First-principles data

| formula | space group | functional | remark | mixing enthalpy with respect to P4/mmm HfZr2Ru3 and P4/mmm HfZr2Ni3 [meV atom⁻¹] |
|---|---|---|---|---|
| HfNiRu2Zr2 | I4mm | r2SCAN | doubtful: the cell and its end members may not have kept one structure | 31.73 |